First-principles data

r²SCAN+rVV10 run on clean Cu(111), surface Cu atom (bonded to 9 Cu, and to O of the adsorbate; 0.1 Å above the adsorbate-free surface's top heavy atom) beside intact adsorbed iPrOH, coverage 1.14 per nm² finished: d_min(Cu–Cu) = 2.53 angstrom, largest bonded Cu–Cu distance = 2.56 angstrom, d(Cu–O_ads) = 2.18 angstrom